Calculated properties

With DFT (PBEsol), we obtain for TiTaNbRu3 (space group P4mm) a formation energy of -0.42 eV per atom.
With SevenNet-l3i5 (machine-learned potential), we obtain for CsPbInBr5Cl (space group P1) a formation energy of -1.24 eV per atom.
With HSE06 hybrid DFT, we obtain for Mn2Rh3Ge (space group P-3m1) (remark: doubtful: it includes the strain energy of another functional's geometry) a formation energy of -0.74 eV per atom.
With r2SCAN meta-GGA, we obtain for Ni6Co3Cu2Al (space group Immm) (remark: doubtful: it includes the strain energy of another functional's geometry) a formation energy of -0.06 eV per atom.
With r²SCAN+rVV10, we obtain for MgSnGe2O6 (space group R3) a formation energy of -1.91 eV per atom.
Calculations on Sc2O (space group I41/amd) with DFT-LDA (remark: doubtful: it includes the strain energy of another functional's geometry) yield a formation energy of -2.29 eV per atom.
With PET-OMAD-S (machine-learned potential), we obtain for Ta2VC2 (space group R-3m) a formation energy of -0.60 eV per atom.
Calculations on Fe3CoPt2Ni6 (space group Pm) with DFT (PBEsol) yield a formation energy of -0.09 eV per atom.